Simulation summary

Q: What does GGA-PBE give for 4H-SiC (space group #186) (initial structure: P63mc, variant 2) (remark: doubtful: it includes the strain energy of another functional's geometry)?
A: The total-energy difference E − E_P3m1 is -0.19 meV atom⁻¹.

Q: What does DFT-LDA give for ordered ZnS0.5Se0.5 (space group #115)?
A: The total-energy difference E − E_P3m1 is -7.27 meV atom⁻¹.

Q: What does MACE-MPA-0 (machine-learned potential) give for RuCo (space group #166)?
A: The total-energy difference E − E_P3m1 is 74.87 meV atom⁻¹.

Q: What does GGA-PBE give for CuPt-type In0.5Ga0.5As (remark: doubtful: differences from other cells or methods may come from unequal k-meshes, smearings or other settings)?
A: The total-energy difference E − E_P3m1 is -13.22 meV atom⁻¹.

Q: What does MACE-MPA-0 (machine-learned potential) give for Y3ScO6 (space group #148)?
A: The total-energy difference E − E_P3m1 is -107.1 meV atom⁻¹.

Q: What does GFN1-xTB (tight binding) give for zinc-blende Sn0.5Ge0.5?
A: The total-energy difference E − E_P3m1 is -60.36 meV atom⁻¹.

Task: estimate the r2SCAN meta-GGA result for LiSbS2 (space group #15).
Answer: total-energy difference E − E_P3m1 -114.9 meV atom⁻¹

Task: estimate the GGA-PBE result for AgSn (space group P63/mmc) (remark: doubtful: it includes the strain energy of another functional's geometry).
Answer: total-energy difference E − E_P3m1 -60.54 meV atom⁻¹